Simulation summary

formula	system	functional	remark	initial-state O 1s binding-energy shift (relative to its element's mean in the defect-free film) [eV]	initial-state O 1s binding-energy shift (relative to the same atom without the defect) [eV]
am-InGaZnO4	O atom (bonded to 1 In, 1 Ga and 1 Zn; 2.93 Å from the defect) at an O vacancy (charge +2; the missing O was bonded to 1 In, 2 Ga and 1 Zn; nearest metals Ga at 2.3 Å, In at 2.4 Å, Ga at 2.5 Å, Ga at 2.8 Å and Zn at 2.9 Å)	r²SCAN	not checked against measurements; a learned potential made the glass; without the cell's charged background, about 0.2 eV higher per unit of positive charge; with the core hole its sign may differ	-0.01	0.27